DFT results

Crystal  Space group  Theory  Result
MoIn2BiO8  Cmmm  r2SCAN  Bi 6s partial density of states at the Fermi level per eV per Bi atom 0.27; Bi 6p partial density of states at the Fermi level per eV per Bi atom 0.024; In 5s partial density of states at the Fermi level per eV per In atom 0.004; In 5p partial density of states at the Fermi level per eV per In atom 0.009; Mo 4d partial density of states at the Fermi level per eV per Mo atom 0.28; O 2p partial density of states at the Fermi level per eV per O atom 0.10
SrIrAs  P213  r2SCAN  Sr 4d partial density of states at the Fermi level per eV per Sr atom 0.14; Ir 5d partial density of states at the Fermi level per eV per Ir atom 0.25; As 4s partial density of states at the Fermi level per eV per As atom 0.010; As 4p partial density of states at the Fermi level per eV per As atom 0.17